Computed values

Task: estimate the PBE+D3(BJ) result for Li2H2SO5 (P21).
Answer: ΔH_f -1.7 eV per atom
Experiment gives it a formation enthalpy of -1736 kJ/mol, or -1.799 eV/atom (298.15 K).

Task: estimate the PET-MAD-S 1.6 (machine-learned potential) result for the Sb_{Nb} defect (site 2 of 2) in ordered Ta0.25Nb0.75C (P-6m2) (1-in-12 replacement).
Answer: energy of substitution 5.9 eV

Q: What does r2SCAN give for the I_{Br} defect in Na6O2BrCl (Fm-3m) (1-in-4 replacement)?
A: The theoretical width of the largest electronic gap close to E_F is 2.677 eV and the theoretical energy separation between the highest filled and lowest empty states is 2.677 eV.

Q: What does PBE give for a 2D form of germanium(II) selenide?
A: The electron affinity (EA) is 3.4 eV.

Task: estimate the PBE result for the In_{Pb} defect in matlockite (PbFCl) (P4/nmm) (12.5% In doping, -1.5% biaxial strain in the (001) plane).
Answer: cell spin magnetic moment 1 μ_B and largest on-site spin moment 0.219 μ_B

Q: What does GFN1-xTB (tight binding) give for Ga substituting for Ge (site 2 of 5) in Ge5Si5C2 (Pm) (1 in 20) (remark: doubtful: it relaxed to a cell whose proportions differ from the given one's by over 8%)?
A: The theoretical energy separation between the highest filled and lowest empty states is 0.000 eV.

Q: What does PET-OMAD-S+D3(BJ) (machine-learned potential) give for a 2D form of indium(II) telluride (R3m) (2-layer slab)?
A: The cleavage energy is 0.5 J m⁻².

Task: estimate the PBEsol result for SnGeSi2O8 (Immm).
Answer: Debye characteristic temperature from elastic data 789.0 K

Task: estimate the r2SCAN result for AuCuSn8(010) surface (C222) (11.6 Å thick layer).
Answer: E_vac − E_F 4.1 eV

Task: estimate the PW91 result for SnPb2S3(100) surface (Immm) (8.3 Å thick layer).
Answer: γ_surf 0.2 J m⁻²

Q: What does r2SCAN give for IrPdGe (P4/nmm)?
A: The a-axis length is 3.891 angstrom and the length of lattice vector c is 6.256 angstrom.

Task: estimate the PBEsol result for Li2AlGaTe4 (I-4).
Answer: mean clamped-ion dielectric constant 6.936 and long-wavelength refractive index n_∞ averaged over polarisation directions 2.634

Task: estimate the HSE06@PBE result for a sheet of Sn2S3Se (Cm) (1 layer) (remark: doubtful).
Answer: VBM depth below vacuum 6.7 eV

Q: What does PBEsol give for CaF2-type nickel disilicide(111) surface (9.3 Å thick layer)?
A: The E_vac − E_F is 4.5 eV.
When NiSi2 (Fm-3m) is measured, the work function is 5.03 eV.

Q: What does r2SCAN give for V substituting for Cr in CrMnSb2 (Pnnm) (25% V)?
A: The density of states N(E) averaged over approximately E_F ± 0.4 eV is 0.405 states/eV per atom, the cell spin magnetic moment is 24.36 μ_B and the largest on-site spin moment is 3.577 μ_B.

Q: What does optB88-vdW give for a neutral Nb-on-Mo antisite in NbMo (Cmmm) (under -1.5% of biaxial strain in the (100) plane, 32-atom cell, Nb-rich) (remark: doubtful: it includes the strain energy of another functional's geometry)?
A: The formation energy E_f is 0.2 eV.

Q: What does PBE give for wurtzite copper monochloride(10-10) surface (16.6 Å thick layer)?
A: The electron affinity (EA) is 4.2 eV.

Q: What does LDA give for molybdenum diarsenide(100) surface (C2/m) (7.9 Å thick layer)?
A: The E_vac − E_F is 4.8 eV.

Task: estimate the PBEsol result for Al5InGa2N8 (Cm).
Answer: hole conductivity effective mass (directional harmonic mean) 0.602 m0 and enthalpy of mixing ΔH_mix from the Pm end members In3GaN4 and Al3GaN4 24.62 meV atom⁻¹

Task: estimate the r²SCAN+rVV10 result for NbSiC2(10-10) surface (P6_3mc) (8.3 Å thick layer).
Answer: density of states N(E) averaged over approximately E_F ± 0.2 eV 0.307 states/eV per atom

Q: What does PBEsol give for aluminium(001) surface (Fm-3m) (4.0 Å thick layer)?
A: The γ_surf is 1.2 J m⁻².
Experimentally, Al (Fm-3m) has a mean surface energy of 0.98 J/m² (solid-vapor surface).

Task: estimate the HSE06@PBE result for CuPt-ordered GaP0.5As0.5(11-20) surface (4.0 Å thick layer).
Answer: VBM depth below vacuum 5.8 eV

Task: estimate the r²SCAN+rVV10 result for YScN2 (P4/mmm).
Answer: bulk modulus K 189 GPa

Task: estimate the PBEsol result for Cd5SeTe4 (Cm).
Answer: a-axis length 7.868 angstrom, b-axis length 4.543 angstrom and length of lattice vector c 18.70 angstrom